Computed values

According to DFT (LDA), Ba2HfZrF12 (C222) (remark: doubtful: it includes the strain energy of another functional's geometry) has an energy of mixing ΔE_mix (reference states: BaZrF6 and BaHfF6, both in space group Cmme) of -0.008 meV/atom.